Simulation summary

[r²SCAN] C-type scandium sesquioxide, Cu diffusing interstitially, path: the lowest for long-range travel, charge +1 (remark: a rival form or path lies close; not checked against measurements): pressure derivative of the migration barrier, dE_m/dP = 0.8 Å3, biaxial strain sensitivity of the activation energy for migration, (001) plane, tension positive, signed minimum over orientations = -31 meV/%, rate of change of the diffusion barrier with equibiaxial tensile strain in the (001) plane, highest value over orientations = 13 meV/%, smallest signed change in migration barrier per unit tensile strain over all orientations, uniaxial stress along [110] = -47 meV/%, maximum strain derivative of the migration barrier over orientations, uniaxial stress along [110] (tensile strain positive) = 44 meV/%
[r²SCAN] elemental silicon, Zr diffusing interstitially, path: the lowest for long-range travel, charge +1 (remark: a change of spin could lower the barrier; this method missed its lab check): pressure derivative of the migration barrier, dE_m/dP = 7.9 Å3, biaxial strain sensitivity of the activation energy for migration, (001) plane, tension positive, signed minimum over orientations = -66 meV/%, rate of change of the diffusion barrier with equibiaxial tensile strain in the (001) plane, highest value over orientations = -58 meV/%, smallest signed change in migration barrier per unit tensile strain over all orientations, uniaxial stress along [110] = -101 meV/%, maximum strain derivative of the migration barrier over orientations, uniaxial stress along [110] (tensile strain positive) = 40 meV/%
[HSE06] wurtzite AlN in P63mc, Zn migration by the interstitial mechanism, path: the lowest for long-range travel within one plane, charge 0 (remark: a rival form or path lies close; not checked against measurements): pressure derivative of the migration barrier, dE_m/dP = 1.6 Å3, slope of migration energy vs. tensile biaxial strain in the (001) plane = 17 meV/%, smallest signed change in migration barrier per unit tensile strain over all orientations, uniaxial stress along [100] = -5 meV/%, maximum strain derivative of the migration barrier over orientations, uniaxial stress along [100] (tensile strain positive) = 28 meV/%
[GGA-PBEsol] beta-Si3N4 in P63/m, S migration by the interstitial mechanism, path: the lowest for long-range travel along one line, charge -2 (remark: a rival form or path lies close; not checked against measurements): pressure derivative of the migration barrier, dE_m/dP = -0.1 Å3, slope of migration energy vs. tensile biaxial strain in the (001) plane = -1 meV/%, smallest signed change in migration barrier per unit tensile strain over all orientations, uniaxial stress along [100] = -31 meV/%, maximum strain derivative of the migration barrier over orientations, uniaxial stress along [100] (tensile strain positive) = 26 meV/%
[GGA-PBEsol] molybdenum, N diffusing interstitially, path: the lowest for long-range travel (remark: this method missed its lab check): pressure derivative of the migration barrier, dE_m/dP = 1.5 Å3, biaxial strain sensitivity of the activation energy for migration, (110) plane, tension positive, signed minimum over orientations = -51 meV/%, rate of change of the diffusion barrier with equibiaxial tensile strain in the (110) plane, highest value over orientations = 17 meV/%, smallest signed change in migration barrier per unit tensile strain over all orientations, uniaxial stress along [100] = -42 meV/%, maximum strain derivative of the migration barrier over orientations, uniaxial stress along [100] (tensile strain positive) = 47 meV/%
[RPBE] copper, V_Cu-mediated Pt_Cu diffusion, path: the lowest for long-range travel (remark: the same calculation in PBEsol missed its lab check): pressure derivative of the migration barrier, dE_m/dP = 1.1 Å3, biaxial strain sensitivity of the activation energy for migration, (111) plane, tension positive, signed minimum over orientations = -24 meV/%, rate of change of the diffusion barrier with equibiaxial tensile strain in the (111) plane, highest value over orientations = 2 meV/%, smallest signed change in migration barrier per unit tensile strain over all orientations, uniaxial stress along [100] = -65 meV/%, maximum strain derivative of the migration barrier over orientations, uniaxial stress along [100] (tensile strain positive) = 30 meV/%
[RPBE] α-titanium in P6₃/mmc, hexagonal, V_Ti-mediated W_Ti diffusion, path: the lowest for long-range travel within one plane (remark: a rival form or path lies close; the same calculation in PBEsol missed its lab check): pressure derivative of the migration barrier, dE_m/dP = -1.5 Å3, slope of migration energy vs. tensile biaxial strain in the (001) plane = -29 meV/%, smallest signed change in migration barrier per unit tensile strain over all orientations, uniaxial stress along [100] = -58 meV/%, maximum strain derivative of the migration barrier over orientations, uniaxial stress along [100] (tensile strain positive) = 56 meV/%
[HSE06] 4H-carborundum, Au diffusing interstitially, path: the lowest for long-range travel within one plane, charge +1 (remark: a rival form or path lies close; not checked against measurements): pressure derivative of the migration barrier, dE_m/dP = 2.7 Å3, slope of migration energy vs. tensile biaxial strain in the (001) plane = -172 meV/%, smallest signed change in migration barrier per unit tensile strain over all orientations, uniaxial stress along [100] = -127 meV/%, maximum strain derivative of the migration barrier over orientations, uniaxial stress along [100] (tensile strain positive) = 30 meV/%
[r²SCAN] gallium monoarsenide, V_As-mediated P_As diffusion, path: the lowest for long-range travel, charge -1 (remark: this method missed its lab check): pressure derivative of the migration barrier, dE_m/dP = 10.1 Å3, biaxial strain sensitivity of the activation energy for migration, (001) plane, tension positive, signed minimum over orientations = -167 meV/%, rate of change of the diffusion barrier with equibiaxial tensile strain in the (001) plane, highest value over orientations = 101 meV/%, smallest signed change in migration barrier per unit tensile strain over all orientations, uniaxial stress along [110] = -117 meV/%, maximum strain derivative of the migration barrier over orientations, uniaxial stress along [110] (tensile strain positive) = 105 meV/%
[DD-r²SCAN] indium monophosphide, V_In-mediated Ge_In diffusion, path: the lowest for long-range travel, charge -2 (remark: the same calculation in r2SCAN missed its lab check): pressure derivative of the migration barrier, dE_m/dP = -0.7 Å3, biaxial strain sensitivity of the activation energy for migration, (001) plane, tension positive, signed minimum over orientations = -55 meV/%, rate of change of the diffusion barrier with equibiaxial tensile strain in the (001) plane, highest value over orientations = 119 meV/%, smallest signed change in migration barrier per unit tensile strain over all orientations, uniaxial stress along [110] = -31 meV/%, maximum strain derivative of the migration barrier over orientations, uniaxial stress along [110] (tensile strain positive) = 66 meV/%
[GGA-PBEsol] alpha-cobalt metal, He diffusing interstitially, path: the lowest for long-range travel (remark: a rival form or path lies close; the same calculation in RPBE missed its lab check): pressure derivative of the migration barrier, dE_m/dP = 0.6 Å3, slope of migration energy vs. tensile biaxial strain in the (001) plane = 39 meV/%, smallest signed change in migration barrier per unit tensile strain over all orientations, uniaxial stress along [100] = -3 meV/%, maximum strain derivative of the migration barrier over orientations, uniaxial stress along [100] (tensile strain positive) = 19 meV/%
[r²SCAN] MnP-type nickel monosilicide in Pnma, orthorhombic, V_Ni-mediated Nb_Ni diffusion, path: the lowest for long-range travel along one line (remark: a rival form or path lies close; not checked against measurements): pressure derivative of the migration barrier, dE_m/dP = 3.4 Å3, slope of migration energy vs. tensile biaxial strain in the (001) plane = -151 meV/%, slope of the hopping barrier versus tensile strain for uniaxial loading along [100] = -148 meV/%
[r²SCAN] alpha-quartz silicon(IV) oxide, Pd diffusing interstitially, path: the lowest for long-range travel along one line, charge 0 (remark: a rival form or path lies close; not checked against measurements): pressure derivative of the migration barrier, dE_m/dP = 1.7 Å3, slope of migration energy vs. tensile biaxial strain in the (001) plane = -4 meV/%, smallest signed change in migration barrier per unit tensile strain over all orientations, uniaxial stress along [100] = -24 meV/%, maximum strain derivative of the migration barrier over orientations, uniaxial stress along [100] (tensile strain positive) = 10 meV/%
[GGA-PBEsol] monoclinic indium gallium zinc oxide in P2/m, monoclinic, Pt diffusing interstitially, with its cations ordered, path: the lowest for long-range travel along one line, charge +2 (remark: a rival form or path lies close; not checked against measurements): pressure derivative of the migration barrier, dE_m/dP = 1.7 Å3, slope of migration energy vs. tensile biaxial strain in the (001) plane = 42 meV/%, slope of the hopping barrier versus tensile strain for uniaxial loading along [100] = -22 meV/%
[HSE06] o-hafnium(IV) oxide in Pca2₁, orthorhombic, S diffusing interstitially, path: the lowest for long-range travel along one line, charge +2 (remark: a rival form or path lies close; not checked against measurements): pressure derivative of the migration barrier, dE_m/dP = 4.4 Å3, slope of migration energy vs. tensile biaxial strain in the (001) plane = -161 meV/%, slope of the hopping barrier versus tensile strain for uniaxial loading along [100] = -133 meV/%
[r²SCAN] wurtzite GaN in P63mc, Sn migration by the vacancy mechanism, path: the lowest for long-range travel within one plane, on Ga's site, paired with a vacancy of Ga, charge -2 (remark: a rival form or path lies close; not checked against measurements): pressure derivative of the migration barrier, dE_m/dP = 1.2 Å3, slope of migration energy vs. tensile biaxial strain in the (001) plane = -34 meV/%, smallest signed change in migration barrier per unit tensile strain over all orientations, uniaxial stress along [100] = -34 meV/%, maximum strain derivative of the migration barrier over orientations, uniaxial stress along [100] (tensile strain positive) = 2 meV/%
[r²SCAN] anatase (titanium(IV) oxide), H diffusing interstitially, path: the lowest for long-range travel within one plane, charge +1 (remark: a rival form or path lies close; not checked against measurements): pressure derivative of the migration barrier, dE_m/dP = 0.7 Å3, slope of migration energy vs. tensile biaxial strain in the (001) plane = -34 meV/%, smallest signed change in migration barrier per unit tensile strain over all orientations, uniaxial stress along [100] = -32 meV/%, maximum strain derivative of the migration barrier over orientations, uniaxial stress along [100] (tensile strain positive) = 5 meV/%
[HSE06] alpha-quartz germanium(IV) oxide in P3₁21, trigonal, V_O-mediated Cl_O diffusion, path: the lowest for long-range travel along one line, charge +1 (remark: a rival form or path lies close; not checked against measurements): pressure derivative of the migration barrier, dE_m/dP = -2.8 Å3, slope of migration energy vs. tensile biaxial strain in the (001) plane = -18 meV/%, smallest signed change in migration barrier per unit tensile strain over all orientations, uniaxial stress along [100] = -10 meV/%, maximum strain derivative of the migration barrier over orientations, uniaxial stress along [100] (tensile strain positive) = 0 meV/%
[GGA-PBEsol] columbium, V_Nb-mediated Ge_Nb diffusion, path: the lowest for long-range travel (remark: an unconfirmed saddle; this method missed its lab check): pressure derivative of the migration barrier, dE_m/dP = 2.0 Å3
[r²SCAN] cubic diamond (carbon), Sb diffusing interstitially, path: the lowest for long-range travel, charge 0 (remark: a rival form or path lies close; this method missed its lab check): pressure derivative of the migration barrier, dE_m/dP = 1.2 Å3, biaxial strain sensitivity of the activation energy for migration, (001) plane, tension positive, signed minimum over orientations = -167 meV/%, rate of change of the diffusion barrier with equibiaxial tensile strain in the (001) plane, highest value over orientations = 22 meV/%, smallest signed change in migration barrier per unit tensile strain over all orientations, uniaxial stress along [110] = -357 meV/%, maximum strain derivative of the migration barrier over orientations, uniaxial stress along [110] (tensile strain positive) = 379 meV/%
[GGA-PBEsol] gallium monophosphide, V_Ga-mediated Al_Ga diffusion, path: the lowest for long-range travel, charge -3 (remark: a rival form or path lies close; not checked against measurements): pressure derivative of the migration barrier, dE_m/dP = 1.0 Å3, biaxial strain sensitivity of the activation energy for migration, (001) plane, tension positive, signed minimum over orientations = -49 meV/%, rate of change of the diffusion barrier with equibiaxial tensile strain in the (001) plane, highest value over orientations = 79 meV/%, smallest signed change in migration barrier per unit tensile strain over all orientations, uniaxial stress along [110] = -25 meV/%, maximum strain derivative of the migration barrier over orientations, uniaxial stress along [110] (tensile strain positive) = 55 meV/%
[GGA-PBEsol] elemental ruthenium, V_Ru-mediated Nb_Ru diffusion, path: the lowest for long-range travel (remark: a rival form or path lies close; this method missed its lab check): pressure derivative of the migration barrier, dE_m/dP = 2.8 Å3, slope of migration energy vs. tensile biaxial strain in the (001) plane = -72 meV/%, smallest signed change in migration barrier per unit tensile strain over all orientations, uniaxial stress along [100] = -67 meV/%, maximum strain derivative of the migration barrier over orientations, uniaxial stress along [100] (tensile strain positive) = 34 meV/%
[GGA-PBEsol] zinc-blende SiGe, Li diffusing interstitially, an ordered alloy, path: the lowest for long-range travel, charge +1 (remark: a rival form or path lies close; not checked against measurements): pressure derivative of the migration barrier, dE_m/dP = 2.9 Å3, slope of migration energy vs. tensile biaxial strain in the (001) plane = -18 meV/%, smallest signed change in migration barrier per unit tensile strain over all orientations, uniaxial stress along [110] = -19 meV/%, maximum strain derivative of the migration barrier over orientations, uniaxial stress along [110] (tensile strain positive) = 2 meV/%
[r²SCAN] monoclinic gallium sesquioxide, Fe diffusing interstitially, path: the lowest for long-range travel along one line, charge +3 (remark: a rival form or path lies close; not checked against measurements): pressure derivative of the migration barrier, dE_m/dP = -1.2 Å3